Calculated properties

[r²SCAN] barium strontium titanium oxide (BaSrTiO4) (space group No. 12): net spin moment = 0.00 Bohr magnetons per atom
[PBEsol+DMFT at 600 K with a fixed double counting, paramagnetic] ScTi3Mn2Fe6 intermetallic (space group No. 156), double counting: fixed, kelvin: 600: Eg (DMFT, paramagnetic) = 0.0 eV, DMFT quasiparticle mass enhancement m*/mb = 2.0, DMFT Sommerfeld coefficient Cel/T per formula unit = 131.6 mJ/(mol K²), DMFT long-time local moment along one axis in the paramagnetic state, maximum over sites = 1.3 μ_B, maximum instantaneous local moment along a single axis (DMFT) = 2.45 μ_B
[r2SCAN+rVV10] cesium sulfide (Cs2S) (space group No. 225): crystallographic density Dx = 3.76 g/cm³, E_hull (compound itself excluded from the hull) = 15 meV/atom, cohesive energy = 2.81 eV atom⁻¹ [measured: Cs2S (Pnma): density = 4.19 g/cm³ (direct density measurement), cohesive energy = 191 kcal/mol (298 K)]
[r²SCAN] Nb3Ni2Os7 intermetallic (space group No. 123): formation energy from the elements = -0.14 eV atom⁻¹
[GGA-PBE] rock-salt CdS (space group No. 225): crystallographic density Dx = 5.78 g/cm³, E_hull (compound itself excluded from the hull) = 136 meV/atom, cohesive energy = 2.43 eV atom⁻¹ [measured: CdS (P63mc): cohesive energy = 128 kcal/mol; CdS (hexagonal, P63mc): density = 4.82 g/cm³ (298 K)]
[r²SCAN] YNbCo4Sn2 intermetallic (space group No. 141): crystallographic density Dx = 8.75 g/cm³, E_hull (compound itself excluded from the hull) = 88 meV/atom, cohesive energy = 4.74 eV atom⁻¹, electronic density of states at the Fermi level N(EF) = 0.14 per eV per atom
[r²SCAN] AlLuB2O6 (space group No. 15): formation energy from the elements = -3.12 eV atom⁻¹
[GGA-PBE] orthorhombic MgGeN2: net spin moment = 0.00 Bohr magnetons per atom
[r²SCAN] Na7Mn2Cl8F3 (space group R-3m): highest magnetic moment on any atom = 4.01 μ_B, saturation magnetisation μ_0M_s = 0.00 T, energy of the lowest non-ferromagnetic order relative to the ferromagnetic state = -24 meV per magnetic atom
[r2SCAN+U+rVV10] CrNaPO4 (space group No. 15): mean atomic volume = 11.5 Å3/atom
[r²SCAN] K4ZnTe3O12 (space group R-3m): net spin moment = 0.00 Bohr magnetons per atom
[r²SCAN] NaReN2 (space group P63/mmc): net spin moment = 0.00 Bohr magnetons per atom